According to r2SCAN+U, ilvaite (CaFe₃Si₂O₈(OH)) (Pnma) has a b-axis electron effective mass of 4.0 m0 and a m_e*[100] of 44 m0. According to DFT-r2SCAN, LaPtAu (C2/m) has a DOS at E_F with SOC of 0.53 per eV per atom. At the DFT-r2SCAN level, Sr₅MgZn₄ (P4/mmm) shows a principal component of the electric field gradient at the magnesium site of -0.21 ×10²¹ V/m², a η_Q(Mg) of 0.00, an absolute value of eQV_zz/h at the magnesium nucleus of 0.990 MHz and a highest nuclear quadrupole resonance frequency of magnesium of 0.297 MHz. At the DFT-r2SCAN level, Cs₄PaO₂(CO₃)₃ (C2/c) shows a magnetisation μ_0M of 0.032 T. At the DFT-r2SCAN level, LiGaF₄ (Cmmm) shows an average Bader charge of Li of 0.92 e, an average Bader charge of Ga of 2.20 e and an average Bader charge of F of -0.78 e. According to DFT-HSE06, NaLiHfCl6 (P-31c) has a computed direct gap E_g^dir of 5.57 eV, a computed electronic band gap E_g with SOC included of 5.47 eV and a computed direct band gap with SOC of 5.52 eV. At the DFT-r2SCAN level, K₃NaCd₂F₉ (P3̄m1) shows a principal component of the electric field gradient at the sodium site of -0.25 ×10²¹ V/m², a η_Q(Na) of 0.00, an absolute value of eQV_zz/h at the sodium nucleus of 0.630 MHz, a highest nuclear quadrupole resonance frequency of sodium of 0.315 MHz, a principal component of the electric field gradient at the cadmium site of 0.63 ×10²¹ V/m² and a η_Q(Cd) of 0.00. According to DFT-r2SCAN, La3YRh8 (R3m) has a Rh–Rh nearest-neighbor distance of 2.66 Å, a minimum lanthanum–rhodium bond distance d_min of 3.13 Å and a minimum yttrium–rhodium bond distance d_min of 3.13 Å. According to r2SCAN+U+rVV10, RbMnPuCl₆ (P3̄1c) has an E(VB) − E(VB−1) in the spin channel of the valence-band maximum of 0.00 eV and an energy separation between the spin-up and spin-down valence-band maxima of 1.56 eV. According to DFT-r2SCAN, Cu₂PdAl (F4̄3m) has a N(E_F) of 0.31 per eV per atom. According to r2SCAN+rVV10, La₂SbTe (Pmmn) has an average Bader charge of La of 1.55 e, an average Bader charge of Sb of -1.70 e and an average Bader charge of Te of -1.40 e. According to DFT-r2SCAN, Ca₂Ag₃InSn₄ (P4̄m2) has a Ca 3d partial density of states at the Fermi level per eV per Ca atom of 0.17, an Ag 4d partial density of states at the Fermi level per eV per Ag atom of 0.046, an In 5s partial density of states at the Fermi level per eV per In atom of 0.010, an In 5p partial density of states at the Fermi level per eV per In atom of 0.050, a Sn 5s partial density of states at the Fermi level per eV per Sn atom of 0.044 and a Sn 5p partial density of states at the Fermi level per eV per Sn atom of 0.31. At the DFT-r2SCAN level, SrMnIn₄ (Cmcm) shows an average Bader volume per Sr atom of 20.4 Å3, an average Bader volume per Mn atom of 17.7 Å3 and an average Bader volume per In atom of 28.9 Å3. According to r2SCAN+rVV10, LiTlPaSe₃ (P2₁/m) has a m*_DOS (electrons) of 4.7 m0, a N_c at room temperature of 2.6e+20 per cm³, an energy separation to the next conduction band of the same spin of 0.04 eV, a hole DOS mass m_dh of 20 m0, an effective density of states at the valence band edge at room temperature of 2.2e+21 per cm³ and an E(VB) − E(VB−1) in the spin channel of the valence-band maximum of 0.05 eV. According to DFT-r2SCAN, Zr5Si3N (P63/mcm) has a modulus of rigidity of 109 GPa, a modulus of elasticity in tension of 265 GPa, a Poisson's ratio ν of 0.22, a crystal density of 6.04 g/cm^3, a B of 157 GPa and an elastic anisotropy index Aᵁ of 0.02. According to r2SCAN+rVV10 shifted to the HSE06 gap, SeICl (P1) has a computed absorption threshold measured from the band-gap energy of 0.13 eV, a direct-transition absorption onset at α = 10 × 10⁴ cm⁻¹ of 2.61 eV, an α_dir(589 nm) of 4.6 per μm and an ideal solar cell efficiency η (thickness L = 0.5 μm, direct absorption) of 23.0 %. At the DFT-HSE06 level, Tl2PaPu2S6 (C2/m) shows a computed band-gap energy of 2.06 eV. According to DFT-r2SCAN, KCd₂Zn₂P₃ (R3̄m) has a per-atom electron population of the occupied P(3p) states of 4.7 and an occupied P 3p band centre relative to E_F of -2.71 eV. At the DFT-HSE06 level, NiSc6Se5 (C2/m) shows a computed band-gap energy of 0.00 eV. According to DFT-r2SCAN, GeTaS₂ (P6₃/mmc) has a free-carrier plasma frequency of 4.11 eV, a √⟨v_F²⟩ of 6.40 ×10⁵ m/s, a product of electrical resistivity ρ and carrier mean free path λ of 21.5 ×10⁻¹⁶ Ω m², a minimum unscreened plasma frequency of 2.43 eV, a max. plasma freq. of 4.73 eV and a ρ_0λ along the best axis of 16.8 ×10⁻¹⁶ Ω m². At the DFT-r2SCAN level, La2Ru3Ge (R-3m) (remark: metallic, and in good metals electrons carry most of the heat) shows a ratio of bulk modulus to shear modulus of 4.23, a v_l of 4.31 km s⁻¹, a transverse sound velocity of 1.83 km s⁻¹, a mean sound velocity v_m of 2.07 km s⁻¹, a Debye characteristic temperature of 231 K and a minimum lattice thermal conductivity of 0.63 W/mK. At the r2SCAN + spin-orbit coupling level, COSCl₂ (P2₁/c) shows a valence-band spin splitting of 0.00 meV, a k-linear spin-splitting coefficient of the valence band of 0.00 eV Å, a spin splitting of the conduction band of 0.00 meV and a spin-splitting coefficient α for conduction electrons of 0.00 eV Å. According to DFT-r2SCAN, HfZrAs₂S₂ (Imm2) has a per-atom electron population of the occupied S(3p) states of 4.6 and an occupied S 3p band centre relative to E_F of -3.59 eV. According to r2SCAN+rVV10, Sn₃AsTeSe (P2₁/m) has a mean atomic volume of 27.7 Å³/atom.